DFT results

| formula | symmetry | theory | result | measured |
|---|---|---|---|---|
| YCoH4 | Cmcm | GGA-PBEsol | max. atomic moment 0.63 μ_B; μ0M 0.00 T; abs(P(EF)) 0.0 %; energy gain of the FM state over the most stable alternative spin configuration -28 meV per magnetic atom | - |
| Ti₂Sb | I4/mmm | r²SCAN | max. atomic moment 0.58 μ_B; μ0M 0.00 T; abs(P(EF)) 0.0 %; energy gain of the FM state over the most stable alternative spin configuration -14 meV per magnetic atom | - |
| CaMn₂B₂ | I4/mmm | r²SCAN | max. atomic moment 2.12 μ_B; μ0M 0.67 T; abs(P(EF)) 15 %; energy gain of the FM state over the most stable alternative spin configuration 5.9 meV per magnetic atom | - |
| bismuth iron chromium oxide (Bi₂FeCrO₆) | R3 | r²SCAN | max. atomic moment 3.81 μ_B; μ0M 0.19 T; energy gain of the FM state over the most stable alternative spin configuration -58 meV per magnetic atom | - |
| Mg₂VH₆ | P4₂/mnm | r²SCAN | max. atomic moment 1.79 μ_B; μ0M 0.00 T; energy gain of the FM state over the most stable alternative spin configuration -12 meV per magnetic atom | - |
| Y₂Co₁₅Cu₂ | C2/m | r²SCAN | max. atomic moment 1.94 μ_B; μ0M 1.22 T; abs(P(EF)) 59 %; energy gain of the FM state over the most stable alternative spin configuration 89 meV per magnetic atom | - |
| Bh CoPt | - | r²SCAN | max. atomic moment 2.15 μ_B; μ0M 1.03 T; abs(P(EF)) 64 %; energy gain of the FM state over the most stable alternative spin configuration 137 meV per magnetic atom | CoPt (CuAuI type, P4/mmm): ordered moment 1.6 μB (for Co, atomically ordered); CoPt (L1_0, P4/mmm): saturation magnetisation 1.01 T (298 K) |
| Ni₃O₄ | C2/m | r2SCAN+U | max. atomic moment 1.68 μ_B; μ0M 0.00 T; abs(P(EF)) 100 %; energy gain of the FM state over the most stable alternative spin configuration -40 meV per magnetic atom | - |